Calculated properties

otherwise H-terminated Si(001)-2×1, band of the bend of SiH bonded to three Si (the higher in wavenumber of 2 such; one mode per cell) at the reacting site after the step BH3(g) → BH2* + H* (at neighbouring atoms of two dimers in one row (bare Si and bare Si)), cell covering 2.4 square nanometres
functional: rev-vdW-DF2
remark: not checked against measurements; the product may have lower forms
per-cell infrared absorption intensity for light polarized normal to the surface: 0.1 km/mol

bismuth-doped TiO2 anatase with interstitial hydrogen (1 Bi in place of Ti and 1 H_int in 16 formula units), minimum-energy configuration found, unstressed, SG Pm, ideal anatase axes a ≤ b, single-domain, T = 0 K, clamped strain
functional: GGA-PBEsol
remark: the same calculation in r2SCAN+rVV10 missed its lab check
b-axis relative permittivity between −1 and +1 MV/cm: 59.5
b-axis polarisation at 1 MV/cm relative to zero field: 5.18 μC/cm2
energy storage density at 1 MV/cm along b: 2.55 J/cm³

reaction Al(CH3)2(Cp)* → Al(CH3)(Cp)* + CH3* on Al/Cu-terminated θ-CuAl2(101)
functional: r2SCAN+rVV10//rev-vdW-DF2
remark: this method puts whole depositions too far uphill
reaction energy with each species adsorbed separately: -0.24 eV

zinc-blende InP in F-43m, interstitial Ca, in the lowest form on its migration path
functional: r²SCAN
remark: a rival form or path lies close; this method missed its lab check
Ω_rel for q = +2 with EF at the valence-band maximum: 30.1 Å³
V_rel (q = +2, EF = CBM): 57.5 Å³

amorphous Si2N2O surface bearing 1.7 NH2 groups, 3.4 OH groups and 3.4 NH groups per square nanometer, etch step (*N)(*O)2Si(NH2) + HF(g) → (*O)2SiF(NH2) + *NH (HF breaking the Si-N back bond, with a neighbouring group of the surface as the proton's relay), at the Si atom initially bonded to two O (1.63, 1.64 Å) and two N (1.71, 1.72 Å), 1.72 Å bond cleaved, 1.18 nm² surface cell
functional: r2SCAN+rVV10
remark: its edge-sharing tetrahedra may be unusually reactive; one patch of a glass that a learned potential made; one site of one small amorphous model; the surface is metastable, as it has a lower form
zero-point vibrational energy (ZPVE) contribution to the reaction energy from isolated reactants to product: 0.14 eV

a single Al adatom at an A step (with a square microfacet) of Mg(0001)
functional: GGA-PBEsol
remark: the adatom is metastable, as it's lower once it enters or rearranges the surface
relative energy of the lower-edge step site (terrace = 0): -1.016 eV

bixbyite In2O3, Hf_In-Zn_In pair, charge +1, spin 1/2, on the In site with 6 O at a mean 2.19 Å and the In site with 6 O at a mean 2.19 Å, about C1 symmetry, nucleus: In with 6 O at 2.12 to 2.34 Å, 4.77 Å from the atom with the most spin
functional: PBEsol on HSE06 geometries
remark: a lower, rearranged state exists; the isotropic part lacks core polarization
¹¹⁵In isotropic hyperfine constant: -86.3 MHz
anisotropic ¹¹⁵In hyperfine interaction constant b (A∥ = a + 2b): 2.26 MHz

Ru(dmbd)(CO)3 adsorbed on Al-terminated RuAl(100) precovered with 1.2 dmbd per nm², 1.61 nm² cell, dmbd: 2,3-dimethylbutadiene
functional: rev-vdW-DF2
net charge of the adsorbed species by Bader analysis: -1.59 e
adsorption-induced work function change: 0.47 eV
largest harmonic frequency of the adsorbed species: 3134 cm⁻¹

β-Ga2O3, S_O-v_O pair, O sites with 3 Ga ligands, mean bond length 1.91 Å, and 3 Ga ligands, mean bond length 1.91 Å, net spin moment 0 μB when the charge is +2 and 1 μB when it is +1, metastable geometry at charge +2
functional: r²SCAN
remark: one charge is never the lowest (negative U); this method missed its lab check
transition level ε(2+/1+) measured from the VBM: 2.30 eV
transition level ε(2+/1+) measured down from the CBM: 0.72 eV

rocksalt Al0.75Sc0.25N co-doped with 4.17% Si on the cation sublattice and 4.17% C on the anion sublattice, zero pressure, one Al34Sc12Si2C2N46 SQS
functional: r2SCAN+rVV10
Q_Bader(Al), mean: 2.53 e
Q_Bader(Sc), mean: 1.88 e
Q_Bader(Si), mean: 3.00 e
Q_Bader(N), mean: -2.37 e
Q_Bader(C), mean: -2.73 e

titanium diffusion along the (11-23)[1-100] symmetric tilt grain boundary in hexagonal close-packed ruthenium
functional: GGA-PBEsol
remark: the same calculation in r2SCAN missed its lab check
Em of the Ti–vacancy complex on Ru sites, ∥ [1-100]: 1.44 eV
Em of the Ti–vacancy complex on Ru sites, ∥ [11-2-2]: 1.76 eV
Ti interstitial/interstitialcy migration energy, [1-100] direction: 0.88 eV

aqueous SiH3-H + H2O reaction (Si–H cleavage assisted by NH3), associative pathway, 3 additional explicit waters, etchant concentration 1 mol/L
functional: ωB97M-V/SMD//B3LYP-D4
remark: this method missed its lab check; no saddle was found, so a constrained structure stands in for it
Gibbs energy of the Si–H cleavage transition state (TS2) at 25 °C measured from the reactants at infinite separation: 94.3 kJ mol⁻¹

TiO2 (titanium oxide) in I41/amd, anatase, [110] tension, other stress components zero
functional: r²SCAN
interatomic distance of the most elongated Ti-O neighbor pair at 0% strain in tension: 1.933 angstrom
interatomic distance of the most elongated Ti-O neighbor pair at 1% strain in tension: 1.937 angstrom
interatomic distance of the most elongated Ti-O neighbor pair at 2.5% strain in tension: 1.943 angstrom
interatomic distance of the most elongated Ti-O neighbor pair at 5% strain in tension: 1.956 angstrom

W_Ga+H near the a-SiO2/a-InGaZnO4 interface (model 2), 1.8 Å into the a-InGaZnO4 from interface 1
functional: r²SCAN
remark: one site in one model; one charge is only metastable; the glass itself may hold the carrier; the passivant doesn't stay bonded at the defect; includes a wider rearrangement of the stack; not checked against measurements
ε(+1/0) − E_VBM, a-InGaZnO4: 2.44 eV

cubic La2O3 in Ia-3, interstitial W
functional: HSE
remark: a lower state may be missing; a charge may not be stable; this method missed its lab check on levels
emission FWHM at room temperature for electron capture in charge state +5: 0.65 eV

Zr-site Na in amorphous Zr41Si11N48, mean across local environments, one per site
functional: r²SCAN
remark: not checked against measurements; a learned potential made the glass; some hops don't start from their lowest state; some hops differ from the host atom's; sites were chosen for an easy hop of the host's atom
vacancy binding energy, Eb, with a neighbouring Zr vacancy (positive if attractive): -0.95 eV

Ge–Ge bond rupture on NH2O⁻ attack in aqueous medium (germanium represented by the cluster GeH(OH)2–GeH3), associative pathway, 3 additional explicit waters, etchant concentration 1 mol/L
functional: ωB97M-V/C-PCM//B3LYP-D4
remark: this method missed its lab check; the change with temperature is unreliable; ωB97M-V's barriers for Ge and SiGe are far above those from measured etch rates
log10(k_Eyring/s⁻¹) per bond at 80 °C with 1 mol/L etchant: 3.6

m-HfO2, Ni_i center, total magnetization (μB): 0 for q = 0, 1 for q = -1
functional: DD-r2SCAN + one-dimensional multiphonon theory with HSE06 coupling
remark: a lower electronic state was found; one charge is never the lowest (negative U); from an extrapolated curve; such values missed their lab check badly, and real capture can be far faster
electron trapping cross-section at room temperature, direct multiphonon mechanism, trap charge 0 before capture: 2.6e-14 cm²

amorphous-phase HfSiO4, reaction Si-O + H2S → Si-SH + H-O of one molecule with one Si-O bond, for one 1.6 Å Si–O bond chosen for its low-energy transition state, attacked Si coordinated by 4 O, leaving O by 2 Si, Si–O–Si angle 130°
functional: r2SCAN on r2SCAN+rVV10 geometries
remark: the same calculation in r2SCAN+rVV10 missed its lab check on reaction energies; a learned potential made the glass; the search is unsure in glasses with a metal; the molecule splits at another bond first; the attacked bond doesn't fully break
reaction energy relative to the gas-phase molecule and the pristine glass (negative = exothermic): 0.15 eV

homogeneous gas-phase protolytic reaction between Ta(CH3O)I4 and CH3OH producing Ta(CH3O)2I3 and HI
functional: ωB97X-D3(BJ)
molar activation entropy from infinitely separated reactants along the singlet reaction path at 1 bar and 298 K: -172.0 J/(mol K)
ΔZPVE from the separated reactants to the singlet TS: -11.3 kJ mol⁻¹

pre-reaction adduct of V(N(CH3)2)4 and CH3OH on the gas-phase protolysis path yielding V(N(CH3)2)3(CH3O) + HN(CH3)2, 2S+1 = 2
functional: ωB97X-D3(BJ)
entropy minus the summed entropies of the isolated reactants, all at 1 bar and 298 K: -136.7 J/(mol K)
Hirshfeld fragment charge (first reactant): 0.08 e
Nα − Nβ on the first reactant fragment: 1.00

α-cristobalite SiO2(101) with 4.9 single silanols per nm², Fe atom (in FeHS; bonded to S, and to 2 O of the surface) of the adsorbed product of the step O-Fe(C5H5)* + H2S → O-Fe(SH)* + CpH (earlier: FeCp2 binds at O-H and loses Cp as CpH), coverage 0.61 per nm²
functional: r2SCAN+rVV10
remark: the product may have lower forms
length of the Fe–S bond: 2.24 angstrom
length of the shortest bond from iron to surface oxygen: 1.82 angstrom
longest Fe–O bond length to the surface: 2.08 angstrom
height relative to the topmost heavy atom of the surface before adsorption: 0.5 angstrom

the fifth transition state in the aqueous cleavage of the Ge-N bond of GeF3-NHGe(OH)3 (a cluster model of the oxidised surface of a nitride of Ge) by H2O2 (keeping its O-O bond), 3 further explicit waters, etchant at 1 mol/L, associative path; at this point: H transfer
functional: B3LYP-D4/C-PCM
germanium–nitrogen separation along the bond to the leaving group: 2.041 angstrom
imaginary frequency magnitude: 358 cm⁻¹

RhSi (rhodium silicide) in P213, B20 structure, tension along [100], transverse stresses relaxed
functional: r²SCAN
remark: not checked against measurements
critical engineering strain εc at peak tensile stress: 5.4 %